Computed values

Task: estimate the r2SCAN result for Sc2Ni2Ge3 (space group Cmcm) (-1.5% biaxial strain in the (001) plane, other dimensions held).
Answer: average nearest-neighbor distance 2.455 angstrom, shortest Ni–neighbor distance in the first coordination shell 2.317 angstrom and longest Ni bond length in the first coordination shell 2.859 angstrom

Q: What does HSE06 give for alpha-dimagnesium tricarbide ((001) plane strained biaxially by +2%, remaining dimensions unchanged)?
A: The average nearest-neighbor distance is 1.686 angstrom, the shortest Mg–neighbor distance in the first coordination shell is 2.226 angstrom and the longest Mg bond length in the first coordination shell is 2.529 angstrom.

Task: estimate the PBEsol result for tetragonal LaPdSb2 (space group P4/nmm, no. 129) (lattice parameters set to UPdSb2 values).
Answer: average nearest-neighbor distance 2.880 angstrom and mean La-site bond distance (CN = 12) 3.174 angstrom

Q: What does r2SCAN give for monoclinic Sc3S4 (space group C2/m, no. 12) ((010) plane strained biaxially by -2.25%, remaining dimensions unchanged)?
A: The average nearest-neighbor distance is 2.525 angstrom, the shortest Sc–neighbor distance in the first coordination shell is 2.501 angstrom and the longest Sc bond length in the first coordination shell is 2.593 angstrom.

Task: estimate the r2SCAN result for trigonal PdAuAg2 (space group P-3m1, no. 164).
Answer: average nearest-neighbor distance 2.695 angstrom, lattice parameter a 4.157 angstrom, c-axis lattice parameter 5.359 angstrom and mean Ag-site bond distance (CN = 6) 2.750 angstrom

Q: What does r2SCAN+rVV10 give for monoclinic SiBiS (space group C2/m, no. 12) (lattice parameters set to GeBiS values)?
A: The average nearest-neighbor distance is 2.353 angstrom and the mean Si-site bond distance (CN = 2) is 2.174 angstrom.

Q: What does r2SCAN give for Ga2SbPAs2 (space group P3m1) (on the lattice of Ga2AlPAs2)?
A: The average nearest-neighbor distance is 2.382 angstrom and the mean Sb-site bond distance (CN = 4) is 2.621 angstrom.

Q: What does r2SCAN give for orthorhombic perovskite strontium molybdenum trioxide (space group Imma, no. 74) ((001) plane strained biaxially by +1.6%, remaining dimensions unchanged)?
A: The average nearest-neighbor distance is 2.166 angstrom, the shortest Sr–neighbor distance in the first coordination shell is 2.808 angstrom and the longest Sr bond length in the first coordination shell is 2.852 angstrom.

Q: What does HSE06 give for monoclinic MgIn2Se2Te2 (space group C2, no. 5) ((001) plane strained biaxially by -3.6%, remaining dimensions unchanged)?
A: The average nearest-neighbor distance is 2.620 angstrom, the shortest Se–neighbor distance in the first coordination shell is 2.554 angstrom and the longest Se bond length in the first coordination shell is 2.599 angstrom.

Task: estimate the r2SCAN result for tetragonal La2RhIn8 (space group P4/mmm, no. 123) (under +0.75% shear between [001] and [110]).
Answer: average nearest-neighbor distance 3.076 angstrom, shortest Rh–neighbor distance in the first coordination shell 2.774 angstrom and longest Rh bond length in the first coordination shell 2.785 angstrom

Task: estimate the r2SCAN result for orthorhombic Si5GeC4 (space group Imm2, no. 44) (+2% strain along [100], no Poisson relaxation).
Answer: average nearest-neighbor distance 1.951 angstrom, shortest C–neighbor distance in the first coordination shell 1.896 angstrom and longest C bond length in the first coordination shell 1.956 angstrom

Q: What does PBEsol give for Sr2Ca2Ga3GeN4 (space group Pm) (on the lattice of Sr2Ca2Si3GeN4)?
A: The average nearest-neighbor distance is 1.996 angstrom and the average distance from the Ga site to its first coordination shell is 1.820 angstrom.

Q: What does HSE06+D3 give for Ga5Al3TeSe7 (space group P3m1) (-2.25% biaxial strain in the (0001) plane, other dimensions held)?
A: The average nearest-neighbor distance is 2.448 angstrom, the shortest Te–neighbor distance in the first coordination shell is 2.574 angstrom and the longest Te bond length in the first coordination shell is 2.574 angstrom.

Q: What does r2SCAN give for cubic SrNbF6 (space group Fm-3m, no. 225) (-3.6% strain along [110], no Poisson relaxation)?
A: The average nearest-neighbor distance is 2.017 angstrom, the shortest F–neighbor distance in the first coordination shell is 1.965 angstrom and the longest F bond length in the first coordination shell is 1.981 angstrom.

Q: What does HSE06+D3 give for C6H2Cl2O4 (space group P21/c) (+2% biaxial strain in the (001) plane, other dimensions held)?
A: The average nearest-neighbor distance is 1.255 angstrom, the shortest C–neighbor distance in the first coordination shell is 1.225 angstrom and the longest C bond length in the first coordination shell is 1.506 angstrom.

Task: estimate the HSE06 result for zinc blende cadmium(II) sulfide (space group F-43m, no. 216) (under +0.75% shear between [110] and [001]).
Answer: average nearest-neighbor distance 2.547 angstrom, shortest Cd–neighbor distance in the first coordination shell 2.547 angstrom and longest Cd bond length in the first coordination shell 2.550 angstrom

Q: What does r2SCAN+D3(BJ) give for 1T-tantalum(IV) sulfide (-2.25% strain along [11-20], no Poisson relaxation)?
A: The average nearest-neighbor distance is 2.454 angstrom, the shortest S–neighbor distance in the first coordination shell is 2.454 angstrom and the longest S bond length in the first coordination shell is 2.464 angstrom.

Q: What does HSE06+D3 give for 2H-tungsten disulphide (space group P63/mmc, no. 194) (under +3.6% shear between [1-100] and [0001])?
A: The average nearest-neighbor distance is 2.390 angstrom, the shortest W–neighbor distance in the first coordination shell is 2.390 angstrom and the longest W bond length in the first coordination shell is 2.392 angstrom.

Q: What does PBEsol give for a 2D form of Bi5P?
A: The average nearest-neighbor distance is 2.826 angstrom, the z_max − z_min of the atomic positions is 3.447 angstrom, the lattice parameter a is 4.343 angstrom, the lattice parameter b is 14.32 angstrom and the mean Bi-site bond distance (CN = 3) is 2.962 angstrom.

Q: What does r2SCAN give for orthorhombic CaZrO3 (space group Pnma) (+1.6% uniaxial strain along [010], other dimensions held)?
A: The average nearest-neighbor distance is 2.156 angstrom, the shortest O–neighbor distance in the first coordination shell is 2.098 angstrom and the longest O bond length in the first coordination shell is 2.458 angstrom.

Q: What does r2SCAN give for orthorhombic AlIn2Sb3 (space group Imm2, no. 44) (+2% strain along [100], no Poisson relaxation)?
A: The average nearest-neighbor distance is 2.922 angstrom, the shortest Al–neighbor distance in the first coordination shell is 2.806 angstrom and the longest Al bond length in the first coordination shell is 3.727 angstrom.

Q: What does PBEsol give for tetragonal WFeRu6 (space group P4/mmm, no. 123) (under +2.25% shear between [001] and [110]) (remark: not the ground state)?
A: The average nearest-neighbor distance is 2.604 angstrom, the shortest Ru–neighbor distance in the first coordination shell is 2.577 angstrom and the longest Ru bond length in the first coordination shell is 2.756 angstrom.

Task: estimate the HSE06 result for trigonal Sr2CdZnO2Se2 (space group P3m1, no. 156) (lattice parameters set to Sr2CdZnO2S2 values).
Answer: average nearest-neighbor distance 2.224 angstrom and mean Se-site bond distance (CN = 3) 2.534 angstrom

Task: estimate the r2SCAN result for trigonal Nb4Mo3Ni2 (space group P-3m1, no. 164) (-2.25% strain along [1-100], no Poisson relaxation).
Answer: average nearest-neighbor distance 2.616 angstrom, shortest Nb–neighbor distance in the first coordination shell 2.601 angstrom and longest Nb bond length in the first coordination shell 3.180 angstrom

Q: What does HSE06 give for n = 3 Ruddlesden–Popper Sr4Ti3O10 (under +3% shear between [110] and [001])?
A: The average nearest-neighbor distance is 2.096 angstrom, the shortest Ti–neighbor distance in the first coordination shell is 1.932 angstrom and the longest Ti bond length in the first coordination shell is 1.987 angstrom.

Q: What does r2SCAN give for tetragonal La3AuN3 (space group P4/mmm, no. 123) (+2.25% strain along [100], no Poisson relaxation)?
A: The average nearest-neighbor distance is 2.339 angstrom, the shortest N–neighbor distance in the first coordination shell is 2.095 angstrom and the longest N bond length in the first coordination shell is 2.694 angstrom.

Q: What does PBEsol give for hexagonal MnCo3 (space group P-6m2, no. 187) (lattice parameters set to WCo3 values)?
A: The average nearest-neighbor distance is 2.491 angstrom and the mean Mn-site bond distance (CN = 12) is 2.594 angstrom.

Task: estimate the rev-vdW-DF2 result for trigonal Li2TiBr6 (space group P-31m, no. 162) (lattice parameters set to Li2HfBr6 values).
Answer: average nearest-neighbor distance 2.576 angstrom and mean Ti-site bond distance (CN = 6) 2.534 angstrom

Q: What does r2SCAN give for orthorhombic BaPbSn2O6 (space group Amm2, no. 38) ((001) plane strained biaxially by +1%, remaining dimensions unchanged)?
A: The average nearest-neighbor distance is 2.186 angstrom, the shortest Ba–neighbor distance in the first coordination shell is 2.834 angstrom and the longest Ba bond length in the first coordination shell is 3.118 angstrom.

Q: What does PBEsol give for Ca2CdO3 (space group P-3m1) (on the lattice of Ca2MgO3)?
A: The average nearest-neighbor distance is 2.289 angstrom and the mean Cd-site bond distance (CN = 6) is 2.308 angstrom.

Task: estimate the r2SCAN result for monoclinic Sc5GeSeS4 (space group C2/m, no. 12) ((010) plane strained biaxially by +3.6%, remaining dimensions unchanged).
Answer: average nearest-neighbor distance 2.640 angstrom, shortest Se–neighbor distance in the first coordination shell 2.703 angstrom and longest Se bond length in the first coordination shell 2.775 angstrom

Task: estimate the r2SCAN result for Cs2Se5 (space group C2/m) (on the lattice of Cs2Te5).
Answer: average nearest-neighbor distance 2.818 angstrom and average distance from the Se site to its first coordination shell 2.923 angstrom